DFT results

DFT (r2SCAN) run on amorphous aluminum hafnium zirconium strontium oxide (Hf/(Al+Hf+Zr+Sr) = 0.2, Zr/(Al+Hf+Zr+Sr) = 0.1, Sr/(Al+Hf+Zr+Sr) = 0.09) (remark: a learned potential made the glass) finished: static dielectric constant = 12.289
DFT (r2SCAN) run on amorphous silicon aluminum lanthanum oxide (Al/(Si+Al+La) = 0.34, La/(Si+Al+La) = 0.31) (remark: a learned potential made the glass) finished: static dielectric constant = 12.105
DFT (r2SCAN) run on amorphous aluminum zirconium oxide (Al₀.₈Zr₀.₂O₁.₆) (remark: a learned potential made the glass) finished: static dielectric constant = 12.096
DFT (r2SCAN) run on a-Si₀.₂₆₉B₀.₇₃₁:H (22 at.% H, 2.141 g/cm3) (remark: a learned potential made the glass) finished: static dielectric constant = 15.158
DFT (r2SCAN) run on amorphous aluminum silicon oxide (Si/(Al+Si) = 0.31) (remark: a learned potential made the glass) finished: static dielectric constant = 7.796
r2SCAN+rVV10 run on a-Se-Te-Ge (32 at.% Te and 18 at.% Ge, balance Se) (remark: a learned potential made the glass) finished: static dielectric constant = 14.8
DFT (r2SCAN) run on amorphous silicon yttrium oxide (Si₀.₉₄Y₀.₀₆O₁.₉₇) (remark: a learned potential made the glass) finished: static dielectric constant = 4.426
DFT (r2SCAN) run on a-Se-Ge-Si-As (28 at.% Ge, 24 at.% Si and 8 at.% As, balance Se) (remark: a learned potential made the glass) finished: static dielectric constant = 13.719